{"compound": "PuPt2Si2", "space_group": "P4/nmm", "method": "LDA", "remark": "not the ground state", "net magnetization [Bohr magnetons per atom]": 1.03}
{"compound": "C16H4Cl4N4", "space_group": "P-1", "system": "at a pressure of 1.5 GPa", "method": "HSE06+D3", "lattice constant a [Å]": 5.665, "cell length b [Å]": 6.122, "unit-cell parameter c [Å]": 10.01, "calculated density [g/cm^3]": 1.973, "⟨dNN⟩ [Å]": 1.312, "smallest first-neighbour distance of chlorine [Å]": 1.700}
{"compound": "TaMoW2", "space_group": "Fm-3m", "method": "PET-MAD-S 1.6 (machine-learned potential)", "remark": "without LO-TO splitting", "highest optical phonon frequency at Γ [cm^-1]": 194}
{"compound": "KrF2", "space_group": "Fm-3m", "system": "at 4 GPa", "method": "HSEsol+SOC", "remark": "doubtful: it includes the strain energy of another functional's geometry", "H − H(I4/mmm) [meV atom⁻¹]": 1171}
{"compound": "Ti6CSe2", "space_group": "C2/m", "system": "-2.4% biaxial strain in the (001) plane", "method": "LDA", "density of states within about 0.2 eV of the Fermi energy [states/eV per atom]": 0.678}
{"compound": "In2Ga3P5", "space_group": "Imm2", "method": "PBEsol", "longitudinal wave velocity of the polycrystalline aggregate [km/s]": 5.464, "polycrystalline shear wave velocity [km/s]": 3.099, "θD from the mean sound velocity [K]": 365.6}
{"compound": "PtI2Br", "space_group": "C2/c", "system": "under biaxial strain of -1% in the (001) plane", "method": "r²SCAN", "strain energy [meV atom⁻¹]": 0.582, "mean in-plane stress σ∥ (positive = tensile) [GPa]": -0.263}
{"compound": "Cu2CdSiSe2Te2", "space_group": "Fmm2", "method": "r2SCAN50", "calculated Eg^dir [eV]": 3.544}
{"compound": "Zr5TaRu8Ga2", "space_group": "P2/m", "system": "+1.6% biaxial strain in the (100) plane", "method": "HSE06", "density of states within about 0.4 eV of the Fermi energy [states/eV per atom]": 0.233, "strain energy [meV atom⁻¹]": 9.087, "mean in-plane stress σ∥ (positive = tensile) [GPa]": 5.541}
{"compound": "BaAlBO3F2", "space_group": "P6_3/m", "system": "at a pressure of 4 GPa", "method": "HSE06", "volume change [%]": -4.964}
{"compound": "Sr2Cu2GaGe3", "space_group": "Amm2", "method": "optB88-vdW", "E_form [eV atom⁻¹]": -0.42}
{"compound": "La2Co4SiGeN2", "space_group": "Amm2", "system": "AFM, alternating (010) planes", "method": "HSE06", "remark": "doubtful: it includes the strain energy of another functional's geometry", "energy relative to the ferromagnetically initialized state [meV per Co atom]": 0.92}
{"compound": "Sc2Bi2Sb2Se9", "space_group": "Cm", "method": "optB88-vdW", "remark": "doubtful", "electron effective mass [m0]": 0.52}
{"compound": "NiPtO4", "space_group": "P-3m1", "system": "uniaxially strained by -2% along [0001]", "method": "HSE06", "calculated energy gap [eV]": 1.24}
{"compound": "In7Te", "space_group": "Fm-3m", "system": "-1.6% uniaxial strain along [111]", "method": "HSE06", "calculated energy gap [eV]": 0.00}
{"compound": "Cd3Mg3SSe5", "space_group": "Cm", "method": "TM", "calculated Eg^dir [eV]": 1.713}
{"compound": "Sc5Al3", "space_group": "P4/mmm", "method": "PBEsol", "E_form [eV atom⁻¹]": -0.36}
{"compound": "InGa2AlAs4", "space_group": "Pm", "system": "uniaxially strained by +0.75% along [100]", "method": "PET-OMat-S (machine-learned potential)", "strain energy [meV atom⁻¹]": 0.367, "uniaxial stress σ (positive in tension) [GPa]": 0.636}
{"compound": "Ba2CoLiN", "space_group": "P4/mmm", "method": "BEEF-vdW", "elastic stiffness c33 [GPa]": 182.2, "elastic stiffness c44 [GPa]": 16.50, "Poisson's ratio (Hill)": 0.268, "longitudinal wave velocity of the polycrystalline aggregate [km/s]": 3.990, "polycrystalline shear wave velocity [km/s]": 2.247, "θD from the mean sound velocity [K]": 255.5}
{"compound": "Ba2TcO4", "space_group": "I4/mmm", "method": "r²SCAN", "average volume per atom [Å³/atom]": 15.2}
{"compound": "LiIn3P2Te2", "space_group": "P-4m2", "method": "PBEsol", "directional harmonic mean hole mass ⟨1/mh*⟩⁻¹ [m0]": 0.230, "Voigt–Reuss–Hill shear modulus [GPa]": 15.78, "E_Hill [GPa]": 42.04, "elastic stiffness c11 [GPa]": 81.49, "elastic stiffness c12 [GPa]": 18.15}
{"compound": "Rb2PdO2", "space_group": "Immm", "method": "r²SCAN", "electron effective mass [m0]": 2.08}
{"compound": "CaPdBN", "space_group": "P4/nmm", "system": "+3% biaxial strain in the (110) plane", "method": "r²SCAN", "remark": "doubtful", "strain energy [meV atom⁻¹]": 20.59}
{"compound": "SnSi5N8", "space_group": "Pm", "system": "[010], [001] shear strain component = +4.5%", "method": "r²SCAN", "electron effective mass [m0]": 0.52}